DFT results

Task: estimate the transition-state theory on HSE06-D3(BJ)//r2SCAN+rVV10 result for HfCl4 adsorbed on a full inhibitor layer of aniline (bound by aniline + OH* → C6H6N* + H2O; 2.3 per nm²), less one molecule per cell, on hydroxylated monoclinic ZrO2(-111), with 4.5 bridging OH per nm² (1.33 nm² cell, gas at 10 Pa) (remark: not checked against measurements; with estimated vibrations).
Answer: log10 θeq of the intact molecule at 250 °C, neglecting reactions 0.0

Task: estimate the HSE06 on r2SCAN geometries result for a Zn atom (bonded to 4 O; 2.85 Å from the defect) at interstitial H (charge -1; as a hydroxyl; nearest metals Zn at 2.3 Å, Zn at 2.4 Å, Zn at 2.8 Å, Zn at 2.8 Å and In at 2.8 Å) in amorphous In-Ga-Zn oxide (In:Ga:Zn = 5:1:6) (remark: such values missed their lab check; a learned potential made the glass; it may ionize in a larger cell; metals trap two of the electrons, and in HSE06 such forms are almost never as stable as charge +1; includes a lasting rearrangement of the glass).
Answer: ⁶⁷Zn quadrupole coupling constant (C_Q) -21.0 MHz

Task: estimate the PBEsol on HSE06 geometries result for Si replacing Hf in hafnium zirconate (HfZrO4) (space group No. 7) (polar orthorhombic phase, Hf and Zr in alternate (001) planes, charge +1, spin 1/2, about C1 symmetry, nucleus: Zr with 7 O at 2.03 to 2.27 Å, 3.73 Å from the atom with the most spin).
Answer: ⁹¹Zr quadrupole coupling constant CQ -28.7 MHz and Voronoi atomic spin population ρ 0.000 electrons

Task: estimate the PBEsol on rescaled r2SCAN geometries result for a freestanding 0.92-nm-diameter nanowire oriented along the [100] direction of copper (Cu) (space group No. 225) (21 atoms in one repeat length) (remark: this method missed its lab check on elements' work functions).
Answer: workfunction ϕ 4.33 eV

Task: estimate the transition-state theory on HSE06-D3(BJ)//r2SCAN+rVV10 result for the reaction CH3* + H* → CH2* + H2(g) (elimination from an adsorbed fragment; the group's H leaves with the other site's H) at an atom of a step's edge and the lower terrace's nearest (C-CH3 and Si-H) on otherwise H-covered 4H-SiC(0001) with bilayer steps (2.62 nm² cell) (remark: not checked against measurements).
Answer: decadic logarithm of the kinetic constant for passing over the barrier, k in s⁻¹, at 1100 °C 0.8, decadic logarithm of the kinetic constant for passing over the barrier, k in s⁻¹, at 1350 °C 2.7 and decadic logarithm of the kinetic constant for passing over the barrier, k in s⁻¹, at 1600 °C 4.1

Task: estimate the ωB97M-V//r2SCAN+rVV10 result for the reaction O-H* + SiMe3(NMe2) → O-SiMe3* + HNMe2 (first ligand exchange) on hydroxylated bixbyite Y2O3(111) with 3.1×10¹⁴ cm⁻² bridging OH groups (slab model with a 1.94 nm² lateral cell) (remark: r2SCAN+rVV10 missed its lab check on barriers).
Answer: transition-state energy relative to the adsorbed state 1.01 eV, transition-state energy relative to the separated reactants 0.16 eV, reverse activation barrier measured from the adsorbed final state 2.30 eV and overall barrier height, largest energy difference between any state and a later, higher one, counting desorption 1.02 eV

Task: estimate the r2SCAN+rVV10 result for the reaction O-H* + Ru(dmpd)2 → O-Ru(dmpd)* + Hdmpd (Ru(dmpd)2 = bis(2,4-dimethylpentadienyl)ruthenium) on β-Si3N4(0001) with surface group densities of 6.0 nm⁻² (OH) and 6.0 nm⁻² (NH) (1.50 nm² of surface per supercell) (remark: not checked against measurements; the slab has a lower form).
Answer: reaction energy to the adsorbed products, relative to the separated reactants -0.39 eV, ΔEr for non-interacting reactants going to non-interacting products 1.01 eV, reaction energy between isolated reactants and isolated products, surface annealed 0.82 eV and product desorption energy 1.40 eV

Q: What does PBE0-D3(BJ)//ωB97X-D3(BJ) give for the gas-phase dissociative electron attachment e⁻ + SiH2(SiMe3) → SiH(SiMe3)⁻ + H (remark: not checked against measurements)?
A: The minimum energy thermochemically required for the reaction at 0 K is 1.63 eV.

Q: What does r2SCAN+rVV10 give for an anatase TiO2 supercell of 8 formula units with 2 Ti replaced by Al and 1 O vacancy (lowest arrangement found, (101) film at 0% biaxial strain, space group P-1) (remark: not checked against measurements; the anatase cell is partly reconstructed; for one orientation of the dopants)?
A: The relative contribution of O orbitals to the VB edge is 0.95 and the normalised weight w_Ti at the conduction band edge is 0.97.

Q: What does PBEsol on HSE06 geometries give for a defect pair of Si replacing Ga and a vacant Zn site in indium gallium zinc oxide (InGaZnO4) (space group No. 10) (Ga and Zn ordered in rows, charge 0, spin 1/2, about C1 symmetry, nucleus: Si with 4 O at 1.62 to 1.68 Å, part of the defect, 5.26 Å from the atom with the most spin) (remark: this charge is never the stable one)?
A: The Voronoi atomic spin population ρ is 0.000 electrons.

Task: estimate the r2SCAN result for interfacial Cl in the Rh(111)/Ta-TaN(0001) coincidence interface (Ta-terminated TaN, WC structure type) (substitutional at the Rh site under greatest compression, 1.00 nm² per solute, 16:13 supercell matching, rotation 13.9°, in-plane strain in TaN of 1.5% and 1.5%) (remark: not checked against measurements; an idealized interface, with no sites tried inside the TaN).
Answer: segregation energy relative to a substitutional site in bulk Rh (negative = favorable segregation) -0.58 eV

Task: estimate the ωB97M-V/SMD//B3LYP-D4 with no outer waters result for the aqueous species SnCl3(H2O)3⁺ (distorted coordination octahedron, total spin 0).
Answer: Wiberg bond index (WBI) between Sn and Cl 0.74 and tin–water Wiberg bond order (WBO) 0.33